A surface Mg atom (bonded to 5 O, and to Cl of the adsorbate; 0.1 Å above the adsorbate-free surface's top heavy atom; one of 4 alike) beside intact adsorbed TaCl5 on bare MgO(100) (coverage 0.71 per nm²) was studied in r2SCAN ΔSCF on r2SCAN+rVV10 geometries (remark: its lab check passed, but had no case like this; its calibration, in a metal, may not carry over; a bond of the surface opens), where its Mg 2p3/2 BE (vs. E_vac of the adsorbate-free surface, one-point calibration to experiment) equals 53.98 eV. A Mg atom (in C5H5Mg; bonded to 5 C, and to 3 O of the surface) of the adsorbed product of the step O-H* + MgCp2 → O-Mg(C5H5)* + CpH on TiO₂(001) (anatase, hydroxylated, terminal OH at 4.7 nm⁻²) (coverage 0.78 per nm²) was studied in r2SCAN ΔSCF on r2SCAN+rVV10 geometries (remark: its lab check passed, but had no case like this; the real surface's full reconstruction is left out; its calibration, in a metal, may not carry over; the product may have lower forms), where its Mg 2p3/2 BE (vs. E_vac of the adsorbate-free surface, one-point calibration to experiment) equals 55.53 eV.